When iron substituting for silicon in disilicon dinitride oxide (Si2N2O) [Cmc21, #36] (spin-polarized, total moment 4 μB at charge state 0 and 5 μB at charge state -1) is calculated with DFT (r2SCAN) (remark: such values missed their lab check), the relaxation energy in charge state 0, from the equilibrium geometry of charge state -1 is 0.66 eV, the S_HR in charge state 0, from the geometry of charge state -1 is 12, the effective vibrational energy ħΩ of the charge 0 state along the 0/-1 configuration coordinate is 40 meV, the relaxation energy in charge state -1, from the equilibrium geometry of charge state 0 is 0.80 eV, the S_HR in charge state -1, from the geometry of charge state 0 is 15 and the effective vibrational energy ħΩ of the charge -1 state along the 0/-1 configuration coordinate is 44 meV.
When interstitial H in amorphous In2O3 (in cells of 150 atoms) (150-atom supercell, sample 1) is calculated with HISS + transition-state theory with r2SCAN prefactors (remark: a learned potential made the glass; the activation energy is too high, to judge by measurements on In-Ga-Zn oxides), the log D (base 10, D in cm²/s) for the +1 charge state at 100 °C is -18.1, the log D (base 10, D in cm²/s) for the +1 charge state at 200 °C is -14.5, the log D (base 10, D in cm²/s) for the +1 charge state at 300 °C is -12.1 and the log D (base 10, D in cm²/s) for the +1 charge state at 400 °C is -10.5.
We ran DFT (r2SCAN) on an O atom (bonded to 1 In and 2 Ga; 2.82 Å from the defect) at interstitial H (charge -1; as H on metal; nearest metals Ga at 1.6 Å, In at 2.5 Å, Ga at 2.7 Å, Ga at 2.8 Å and In at 3.5 Å) in a-InGaO (In:Ga = 1:2) (remark: such values missed their lab check; a learned potential made the glass; usually not the lowest form at this charge; includes a lasting rearrangement of the glass) and found that its ¹⁷O quadrupole coupling C_Q (eQV_zz/h) is 5.11 MHz and its quadrupolar asymmetry parameter η_Q is 0.56.
We ran DD-PBE0 on HSE06 geometries on a complex of zinc substituting for gallium and silicon substituting for arsenic in gallium(III) arsenide (GaAs) (charge -1, spin 1/2, about C3v symmetry, nucleus: As with 1 Zn at 2.43 Å and 3 Ga at 2.43 to 2.44 Å, 4.02 Å from the atom with the most spin, mean of 3 alike) (remark: the isotropic part lacks core polarization) and found that its isotropic part of the ⁷⁵As hyperfine interaction is 19.1 MHz and its axial component T of the As-75 hyperfine tensor (A∥ = a_iso + 2T) is 13.2 MHz.
We ran RPBE on r2SCAN geometries on Re substituting for Ni in amorphous Ni55W45 (mean of the per-site values) (remark: not checked against measurements; a learned potential made the glass; only 2 sites gave a value; sites were chosen for an easy hop of the host's atom) and found that its dopant–vacancy pair binding energy, adjacent Ni vacancy, positive if attractive is -0.01 eV.
When the reaction Ni(CH2CHCH2)(Cp)* → Ni(CH2CHCH)(Cp)* + H* on Ni/Si-terminated NiSi(010) (axes b < a < c) is calculated with harmonic transition-state theory on r2SCAN+rVV10//rev-vdW-DF2 (remark: the same calculation in rev-vdW-DF2 missed its lab check on barriers; an adsorbate's ring lies on the surface, and has nearly left its metal), the base-10 logarithm of the per-site reverse rate constant in s⁻¹ at 300 °C and unit coverages is -1.1.
We ran hybrid DFT (HSE06) on a complex of lithium substituting for aluminum and lithium substituting for aluminum in aluminum nitride (AlN) (charge -1, spin 1/2, about C1 symmetry, nucleus: N with 1 N at 1.40 Å, 2 Al at 1.93 to 1.94 Å and 1 Li at 2.03 Å, 1.4 Å from the atom with the most spin) (remark: the ground state is unsure) and found that its isotropic hyperfine parameter A_iso of ¹⁴N is 15.5 MHz, its axial part b of the ¹⁴N hyperfine interaction (A∥ = a_iso + 2b) is 19.9 MHz, its spin density integrated over the atom's Voronoi cell is 0.381 electrons, its N_s↑ − N_s↓ in the atom's PAW sphere is 0.010 electrons and its PAW-sphere p spin population of the atom is 0.249 electrons.
We ran rev-vdW-DF2 on Pd_Ti defect at a depth of 1.0 Å in Si-terminated C49-TiSi2(021) (a < c < b setting) (remark: this method missed its lab check on pure metals; the real surface would probably be partly covered by its own adatoms) and found that its substitution energy of Pd for Ti relative to bulk Pd and bulk Ti is 1.10 eV and its energy of segregation from the corresponding site 4.5 Å deep to this site (negative if favorable) is -1.33 eV.
We ran HSE06 on r2SCAN geometries on an O atom (bonded to 1 In and 4 Zn; 3.61 Å from the defect) at an O vacancy (charge 0; the missing O was bonded to 2 In and 2 Zn; nearest metals In at 1.2 Å, Zn at 2.0 Å, In at 2.5 Å, Zn at 2.7 Å and Zn at 3.6 Å) in a-InZnO (In:Zn = 1:5) (remark: such values missed their lab check; a learned potential made the glass) and found that its ¹⁷O quadrupole coupling C_Q (eQV_zz/h) is 2.77 MHz.
When antimony substituting for arsenic in luzonite Ga0.75Al0.25As (ordered alloy, chemical potentials referenced to the elemental phases) is calculated with rev-vdW-DF2 with HSE06 band edges (remark: not checked against measurements), the formation energy ΔE_f with the Fermi level at the center of the bandgap is 0.83 eV and the thermodynamically stable charge state at E_F = E_VBM + E_g/2 is 0.00 e.
We ran PBEsol ΔSCF on r2SCAN+rVV10 geometries on a surface Cu atom (bonded to 9 Cu, and to Al of the adsorbate; level with the adsorbate-free surface's top heavy atom; one of 3 alike) beside intact adsorbed AlMe on bare Cu(111) (coverage 1.14 per nm²) (remark: its lab check passed, but had no case like this) and found that its Cu 2p3/2 core-level binding energy relative to E_F (calibrated against one experimental peak) is 932.98 eV and its Cu 2p3/2 core-level shift with respect to the substrate line is 0.17 eV.
We ran RPBE-D3(0) on r2SCAN+rVV10 geometries on one F atom on free-standing monolayer h-BN with a four-atom hole (one N and its three neighbours) (position: landing site) (remark: bonds of the sheet break open) and found that its total magnetic moment μ_tot (spin contribution) is 1 μB.